Simulation summary

We ran hybrid DFT (HSE06) on WSrBa2O6 [R-3, #148] and found that its computed E_g (direct) is 4.51 eV, its computed E_gap with SO coupling is 4.48 eV, its theoretical density is 6.76 g/cc and its energy relative to competing phases is -36 meV atom⁻¹.

We ran r²SCAN+U+rVV10, with HSE06's ε∞ on TaFeCa2O6 [R3, #146] and found that its piezoelectric voltage coefficient g_33 along the direction of its maximum is 51.7 mV m/N, its maximum thickness-extensional electromechanical coupling k_t² is 20.9 %, its highest piezoelectric coupling k² for thickness-shear vibration is 13.6 % and its (e31,f²/ε)_max is 10.5 GPa.